- monoclinic Li$_2$MgSiS$_2$Te$_2$ [C2]: SG4 directionally averaged hole effective mass (harmonic mean) 1.476 m0
- cubic Tl$_6$AlGaPtO$_8$ [F$\bar{4}$3m]: EV93 (remark: doubtful) directionally averaged hole effective mass (harmonic mean) 1.656 m0